Computed values

Crystal & Symmetry & Case & Theory & Remark & Energy relative to the P3m1 order [meV/atom] \\
\hline
AgCl₂Na & R3̄m & - & PBE0 & doubtful: it includes the strain energy of another functional's geometry & 0.869 \\
ordered Sc₀.₅In₀.₅N & P3̄m1 & - & LDA & doubtful: it includes the strain energy of another functional's geometry & -10.31 \\
PtSSe & P1 & - & LDA & doubtful: it includes the strain energy of another functional's geometry & -0.203 \\
AlBP2 & Pmn21 & - & PBEsol & - & -76.16 \\
RuCoNiAl6 & P-3m1 & P-3m1 order with 0% unlike pairs & PET-OMat-S (machine-learned potential) & - & -0.008 \\
ordered GaTe₀.₇₅Se₀.₂₅ & P6̄m2 & - & r2SCAN+rVV10 & doubtful: it includes the strain energy of another functional's geometry & -0.177 \\
Mo2SSe3 & P-3m1 & P-3m1 order with 20% unlike pairs & PET-OMAD-S+D3(BJ) (machine-learned potential) & - & -0.025 \\
CdZnO2 & Pmn21 & Pm order with 50% unlike pairs & PET-MAD-S 1.6+D3(BJ) (machine-learned potential) & - & -39.58 \\
ordered In₀.₅Ga₀.₅P & Cm & - & HSE06 & doubtful: it includes the strain energy of another functional's geometry & -8.919 \\
ordered HfS₀.₅Se₁.₅ & P3̄m1 & P3̄m1 atomic arrangement with 12% mixed pairs & PBEsol & doubtful: it includes the strain energy of another functional's geometry & 2.756 \\
TiTaNbC3 & P-3m1 & P-3m1 order with 0% unlike pairs & WC & doubtful: it includes the strain energy of another functional's geometry & 10.53 \\
ordered Mg₀.₅Zn₀.₅O & Cm & - & optB88-vdW & doubtful: it includes the strain energy of another functional's geometry & -0.528 \\
ordered WS₁.₅Se₀.₅ & P3̄m1 & - & PBEsol & doubtful: it includes the strain energy of another functional's geometry & 0.927 \\
ScAlN2 & Cm & - & AM05 & doubtful: it includes the strain energy of another functional's geometry & -24.15 \\
ordered Hf₁.₅Ti₀.₅AlC & P6̄m2 & - & PBE & doubtful: it includes the strain energy of another functional's geometry & -0.022 \\
In4Se3S & P-3m1 & P-3m1 order with 17% unlike pairs & rev-vdW-DF2 & - & 0.058 \\
C₃NbTaV & P3̄m1 & P3̄m1 atomic arrangement with 33% mixed pairs & vdW-DF-cx & doubtful: it includes the strain energy of another functional's geometry & -0.892 \\
ordered Ga₀.₅In₀.₅N & Cm & - & PET-MAD-S 1.6 (machine-learned potential) & - & -20.54 \\
ordered SnS₀.₅Se₁.₅ & P3̄m1 & P3̄m1 atomic arrangement with 12% mixed pairs & PBE+D3(BJ) & - & 0.232 \\
HfMoN₂ & P3̄m1 & P3̄m1 atomic arrangement with 8% mixed pairs & PBEsol & doubtful & 12.07 \\
SSeW & P3̄m1 & P3̄m1 atomic arrangement with 10% mixed pairs & PBE & doubtful: it includes the strain energy of another functional's geometry & -0.660 \\
ordered MoS₀.₅Se₀.₅Te & P6̄m2 & P6̄m2 atomic arrangement with 0% mixed pairs & rev-vdW-DF2 & - & 2.349 \\
In2AsSb & Cc & - & PBE & - & -2.901 \\
ordered ZrS₀.₅Se₁.₅ & P3̄m1 & P3̄m1 atomic arrangement with 12% mixed pairs & GFN1-xTB (tight binding) & doubtful: it relaxed to a cell whose proportions differ from the given one's by over 8% & -0.436 \\